Simulation summary

V2TiO5 [Cmcm], (001) slab, 9.7 Å thick film | PBEsol | work function: 3.90 eV
PtCu2Al [F-43m], (110) surface, 4.2 Å film | r2SCAN+SOC (remark: doubtful) | DOS near E_F (about ±0.2 eV): 0.389 states/eV per atom
InGaB2As4 [P1] | SevenNet-0 (machine-learned potential) | ΔE_f: 0.01 eV per atom
RbIrTe2 [R-3m] | SCAN (remark: doubtful: it includes the strain energy of another functional's geometry) | ΔE_f: -0.60 eV per atom
FeRh2Al8, (001) film, about 11 Å thick (on the ordered crystal's own axes), with Si for the outermost Al | PBEsol+DMFT | maximum dynamically screened moment of a d shell in the paramagnetic state: 1.006 μ_B | largest equal-time local magnetic moment of any d shell: 1.893 μ_B | QP mass enhancement: 1.853
Sn2Ge3SSe4 [Cm], V_Ge (q = 0) center (site 3 of 3), 30-atom cell, chemical potentials of the pure elements | MACE-MPA-0 (machine-learned potential) | defect formation energy: 0.01 eV
La2Cu3ZnAl4 [P-4m2], Al_La (q = 0) center, 30-atom cell, chemical potentials of the pure elements | PET-MAD-S 1.6 (machine-learned potential) | defect formation energy: 3.43 eV
Sr3Al2Si2 [Immm], Sn_Si center, Sn doping level: 25% | r2SCAN | unit-cell parameter a: 4.277 Å | b lattice parameter: 4.888 Å | unit-cell edge length c: 19.39 Å | avg. dopant–NN distance (2 neighbors): 2.705 Å | atomic volume change ΔΩ/Ω_0: 3.525 %
La2AuGe [P4/mmm], (110) slab, 5.1 Å thick film | PBEsol | DOS near E_F (about ±0.2 eV): 1.033 states/eV per atom
KMnVF6 [P312], (11-20) slab, 8.2 Å thick film | r2SCAN | largest local magnetic moment (spin contribution): 4.414 μ_B
Cs2PoAt6 [Fm-3m], (111) slab, 13.8 Å thick film | HSE06 | theoretical smallest valence-to-conduction band gap at the same k-point: 1.861 eV
InAl3As3Bi [Cm] | HSE06 | theoretical E_g: 0.40 eV
Ti3MoRh2 [P-3m1], (10-10) slab, 11.3 Å thick film | AM05 (remark: doubtful: it includes the strain energy of another functional's geometry) | surface energy γ: 2.89 J m⁻²
TiNi2ZnAl4 [I4/mmm] | PBEsol (remark: doubtful: it relaxed to a cell whose proportions differ from the given one's by over 8%) | DOS near E_F (about ±0.4 eV): 0.423 states/eV per atom
SrYZn2Ga2 [P-3m1], Ga_Y (q = 0) center, simulation box of 24 atoms | HSE06 | DOS near E_F (about ±0.4 eV): 0.367 states/eV per atom
Ti2Fe2Rh2GaAl [P-4m2] | r2SCAN | unit-cell parameter a: 4.190 Å | unit-cell edge length c: 5.926 Å
CaV2O6 [C2/m], Cr_V center, Cr doping level: 25% | r2SCAN | unit-cell parameter a: 10.20 Å | b lattice parameter: 3.659 Å | unit-cell edge length c: 7.029 Å | avg. dopant–NN distance (5 neighbors): 1.796 Å | atomic volume change ΔΩ/Ω_0: -0.118 %
Hf3Ge2 [P4/mbm], Re_Ge center, 1 in every 12 substituted | rev-vdW-DF2 (remark: doubtful: it includes the strain energy of another functional's geometry) | substitutional energy: 1.83 eV
Mo2P3 [P-6m2], Te_P center (6-fold site), 1 in every 21 substituted | MACE-MPA-0 (machine-learned potential) | substitutional energy: 2.53 eV
La6IrTe2 [P31m], La_i (q = 0) center, 27-atom cell, chemical potentials of the pure elements | PBEsol | defect formation energy: 2.73 eV
Al5P4Sb [Cm], P_i (q = 0) center, 30-atom cell, chemical potentials of the pure elements | MACE-MPA-0 (machine-learned potential) | defect formation energy: 2.19 eV
Li4SeO5 [C2/c], Nb_Se center, 1 in every 4 substituted | r2SCAN | substitutional energy: -5.67 eV
Zr4S7Se [Cm], 2D slab, thickness of 3 layers | r2SCAN+D3(BJ) | effective mass of electrons: 0.52 mₑ
YAlSi2 [P-3m1], V_Y (q = 0) center, simulation box of 32 atoms | WC (remark: doubtful) | DOS near E_F (about ±0.4 eV): 0.258 states/eV per atom
Ti6CSb2 [Fm-3m], (111) slab, 19.1 Å thick film | r2SCAN+D3(BJ)+SOC (remark: doubtful: it includes the strain energy of another functional's geometry) | surface energy γ: 1.83 J m⁻²
Pt3NiO8 [R-3m] | rVV10 | G_VRH: 42.56 GPa | Young's modulus E in the Hill approximation: 108.9 GPa | C11: 314.5 GPa | C12: 87.71 GPa | C13: 31.67 GPa
Pb6SnSe2Te5 [I4mm], As_Te center (site 1 of 5), As doping level: 4% | HSE06 | theoretical E_LUMO − E_HOMO: 0.000 eV
Ti2Si [P31m], neutral Ti vacancy (11-fold site), 27-atom cell | LDA | DOS near E_F (about ±0.4 eV): 0.912 states/eV per atom
Y7FeI12 [R-3], Ti_Y center (6-fold site), 1 in every 14 substituted | PBEsol | DOS near E_F (about ±0.4 eV): 0.468 states/eV per atom | spin polarization near the Fermi level: -34.11 % | net spin magnetisation per cell: 1 μ_B | largest local magnetic moment (spin contribution): 1.656 μ_B
TiMoS4 [Cm], 2D slab, thickness of 2 layers | HSE06+D3(BJ) (remark: doubtful: this k-mesh is coarse for a metal) | conduction band minimum below the vacuum level: 6.08 eV
Pb3S2Te [C2/c], (010) slab, 13.0 Å thick film | r2SCAN | average nearest-neighbor distance ⟨d_NN⟩: 2.813 Å | extent of the slab's atomic coordinates along the surface normal: 11.73 Å | shortest interatomic contact: 2.715 Å
CdI2-type SiS2, Cd_Si center, 1 in every 9 substituted | rVV10 | theoretical maximum gap around the Fermi energy: 0.857 eV | theoretical E_LUMO − E_HOMO: 0.000 eV